Task: estimate the r2SCAN result for ZrCuSi in I4/mmm.
Answer: E_f -0.70 eV/atom